| Compound | Space group | Method | Formation energy [eV per atom] |
|---|---|---|---|
| LaPdPt2 | P4/mmm | r²SCAN | -0.9 |